formula; symmetry; theory; result
AlNa4NH4; P3m1; r2SCAN+rVV10; "calculated density 1.88 g cm⁻³; decomposition energy (negative if stable) 76 meV atom⁻¹; cohesive energy of the solid 2.74 eV per atom"
MgCs2Ge4; Pccn; r2SCAN; "calculated density 3.50 g cm⁻³; decomposition energy (negative if stable) 77 meV atom⁻¹; cohesive energy of the solid 2.86 eV per atom"
CsSr4YAs4; Cc; r2SCAN; "calculated density 4.35 g cm⁻³; decomposition energy (negative if stable) 37 meV atom⁻¹; cohesive energy of the solid 3.65 eV per atom"
Y5B2; Cmmm; r2SCAN; "calculated density 4.50 g cm⁻³; decomposition energy (negative if stable) 95 meV atom⁻¹; cohesive energy of the solid 4.89 eV per atom; Fermi-level density of states 0.96 per eV per atom"
Sc2SiTe5; C2/m; r2SCAN+rVV10; "calculated density 5.15 g cm⁻³; decomposition energy (negative if stable) 24 meV atom⁻¹; cohesive energy of the solid 4.15 eV per atom"
Al3Tb6Sb; Pmc2_1; r2SCAN; "calculated density 7.09 g cm⁻³; decomposition energy (negative if stable) 40 meV atom⁻¹; Fermi-level density of states 0.83 per eV per atom"
Sr2CuSbO6; Fm-3m; r2SCAN+U; "calculated density 6.21 g cm⁻³; decomposition energy (negative if stable) 66 meV atom⁻¹"
CrFeCuO3; Cmcm; r2SCAN+U; "calculated density 6.12 g cm⁻³; decomposition energy (negative if stable) 329 meV atom⁻¹; Fermi-level density of states 0.18 per eV per atom"